Simulation summary

## AlB2-type vanadium diboride (P6/mmm), sulfur substituting for boron (S(B)), substitution level 1/16
PET-OMAD-S (machine-learned potential) results
substitution energy: 4.8 eV

## ordered Hf0.6Zr0.4N (I4/mmm), boron substituting for nitrogen (B(N)) (next to 1 Hf and 5 Zr), substitution level 1/25
r²SCAN+D3(BJ) results
remark: doubtful: it includes the strain energy of another functional's geometry
substitution energy: 2.4 eV

## Ti3Ni2Si4 (C2/m), cobalt substituting for nickel (Co(Ni)), substitution level 1/8
DFT-r2SCAN results
substitution energy: 0.3 eV

## Rh3NiZn4 (P4/mmm), iridium substituting for rhodium (Ir(Rh)) (8-fold site), substitution level 1/12
DFT-r2SCAN results
substitution energy: 0.5 eV